DFT results

crystal  symmetry  theory  result
C14H19NO4  P-1  r2SCAN+rVV10 shifted to the HSE06 gap  n (λ = 589 nm, E at 25° to a) 1.61; refractive index at 589 nm in a direction 39° from the b axis 1.72; n (λ = 589 nm, E at 44° to c) 1.88
InPSeS3  P1  r2SCAN+rVV10 shifted to the HSE06 gap  n (λ = 589 nm, E at 10° to c) 2.50; refractive index at 589 nm in a direction 22° from the b axis 2.57; n (λ = 589 nm, E at 28° to a) 2.61